## copper dialuminide (I4/mcm), free-standing 1.41 nm thick (110) film, 13 atomic layers, both faces Al-terminated and cut 1.35 Å above the next Al layer
r²SCAN results
relaxed interlayer distance between layers 1 and 2 from the top: 1.264 Å
relaxed interlayer distance between layers 2 and 3 from the top: 0.866 Å
relaxed interlayer distance between layers 3 and 4 from the top: 0.702 Å

## cobalt disilicide (Fm-3m), free-standing 0.61 nm thick (111) film, 6 atomic layers, both faces Si-terminated and cut 0.77 Å above the next Co layer, with 8.2 H atoms/nm² adsorbed in an ordered layer on the top face
r²SCAN results
relaxed interlayer distance between layers 1 and 2 from the top: 0.448 Å
relaxed interlayer distance between layers 2 and 3 from the top: 0.908 Å
relaxed interlayer distance between layers 3 and 4 from the top: 1.514 Å

## nickel monosilicide (Pnma), free-standing 0.83 nm thick (010) film, 5 atomic layers
r²SCAN results
relaxed interlayer distance between layers 1 and 2 from the top: 1.563 Å
relaxed interlayer distance between layers 2 and 3 from the top: 1.668 Å
relaxed interlayer distance between layers 3 and 4 from the top: 1.668 Å

## iridium (Fm-3m), free-standing 0.68 nm thick (110) film, 5 atomic layers, with 9.5 F atoms/nm² adsorbed in an ordered layer on the top face
r²SCAN results
remark: magnetic here, unlike the bulk, perhaps spuriously
relaxed interlayer distance between layers 1 and 2 from the top: 1.221 Å
relaxed interlayer distance between layers 2 and 3 from the top: 1.387 Å
relaxed interlayer distance between layers 3 and 4 from the top: 1.511 Å

## Cu (Fm-3m), free-standing 1.43 nm thick (100) film, 8 atomic layers
r²SCAN results
relaxed interlayer distance between layers 1 and 2 from the top: 1.741 Å
relaxed interlayer distance between layers 2 and 3 from the top: 1.805 Å
relaxed interlayer distance between layers 3 and 4 from the top: 1.807 Å

## MoSi2 (I4/mmm), free-standing 0.59 nm thick (101) film, 6 atomic layers, both faces Si-terminated and cut 0.99 Å above the next Mo layer
r²SCAN results
relaxed interlayer distance between layers 1 and 2 from the top: 0.839 Å
relaxed interlayer distance between layers 2 and 3 from the top: 0.951 Å
relaxed interlayer distance between layers 3 and 4 from the top: 0.964 Å

## CoSi (P213), free-standing 1.1 nm thick (100) film, 20 atomic layers, both faces Co/Si-terminated and cut 0.87 Å above the next Co/Si layer, with 5.2 O atoms/nm² adsorbed in an ordered layer on the top face
r²SCAN results
remark: magnetic here, unlike the bulk, perhaps spuriously
relaxed interlayer distance between layers 1 and 2 from the top: 0.001 Å
relaxed interlayer distance between layers 2 and 3 from the top: 0.389 Å
relaxed interlayer distance between layers 3 and 4 from the top: 0.539 Å

## ruthenium aluminide (Pm-3m), free-standing 2.95 nm thick (110) film, 14 atomic layers, with 7.9 H atoms/nm² adsorbed in an ordered layer on the top face
r²SCAN results
relaxed interlayer distance between layers 1 and 2 from the top: 2.115 Å
relaxed interlayer distance between layers 2 and 3 from the top: 2.100 Å
relaxed interlayer distance between layers 3 and 4 from the top: 2.110 Å

## titanium trialuminide (I4/mmm), free-standing 1.93 nm thick (001) film, D022 structure, 9 atomic layers, both faces Al-terminated
r²SCAN results
relaxed interlayer distance between layers 1 and 2 from the top: 2.041 Å
relaxed interlayer distance between layers 2 and 3 from the top: 2.107 Å
relaxed interlayer distance between layers 3 and 4 from the top: 2.138 Å

## CoAl (Pm-3m), free-standing 0.8 nm thick (110) film, 4 atomic layers, with 8.9 O atoms/nm² adsorbed in an ordered layer on the top face
GGA-PBEsol results
relaxed interlayer distance between layers 1 and 2 from the top: 2.048 Å
relaxed interlayer distance between layers 2 and 3 from the top: 1.988 Å
relaxed interlayer distance between layers 3 and 4 from the top: 2.011 Å

## tungsten (Im-3m), free-standing 0.67 nm thick (110) film, 3 atomic layers, with 7 H atoms/nm² adsorbed in an ordered layer on the top face
r²SCAN results
relaxed interlayer distance between layers 1 and 2 from the top: 2.196 Å
relaxed interlayer distance between layers 2 and 3 from the top: 2.173 Å

## osmium (P6_3/mmc), free-standing 1.1 nm thick (11-20) film, 8 atomic layers
r²SCAN results
remark: the relaxation wasn't fully converged; magnetic here, unlike the bulk, perhaps spuriously
relaxed interlayer distance between layers 1 and 2 from the top: 1.242 Å
relaxed interlayer distance between layers 2 and 3 from the top: 1.378 Å
relaxed interlayer distance between layers 3 and 4 from the top: 1.376 Å